Simulation summary

bismuth antimonide (R3m) (+1.5% strain applied along the [0001] axis) was studied in LDA (remark: doubtful: the gap is so narrow that the bands may be crossed or inverted), where its calculated E_g (direct) equals 0.354 eV.
Ba2SrSn3O9 (Pmmm) (in the unit cell of Ba2SrTi3O9) was studied in r2SCAN, where its calculated E_g (direct) equals 3.248 eV.
Within r2SCAN, Cd3S2Se (P2/m) (-2.4% equibiaxial strain in (001), other strain components zero) (remark: doubtful: the gap is so narrow that the bands may be crossed or inverted) is found to have a calculated E_g (direct) of 0.434 eV.
A sheet of HfSeTe was studied in PW91, where its calculated E_g (direct) equals 0.776 eV.
LaTeCl (P6_3mc) was studied in PBE0@PBE, where its calculated E_g (direct) equals 4.298 eV.
Measurements on unstrained NaI (Fm-3m) find a band gap of 5.8 eV. NaI (Fm-3m) (-4.5% uniaxial strain along [111]) was studied in GW (G0W0@LDA), where its calculated E_g (direct) equals 5.446 eV.
Within HSE06, GaScN2 (P3m1) (in the unit cell of GaAlN2) is found to have a calculated E_g (direct) of 4.561 eV.
Ge2N2O (Cmc2_1) was studied in vdW-DF-C09, where its calculated E_g (direct) equals 2.759 eV.
Within LDA, NaLi2F3 (P2/m) (-0.5% biaxial strain in the (010) plane) is found to have a calculated E_g (direct) of 7.403 eV.
Ba2SrTi3O9 (P4mm) was studied in HSEsol, where its calculated E_g (direct) equals 3.803 eV.
Within r2SCAN, Pb2TiSnO6 (P4/mmm) is found to have a calculated E_g (direct) of 2.815 eV.
Within PBEsol, a sheet of Pb2SSe is found to have a calculated E_g (direct) of 1.263 eV.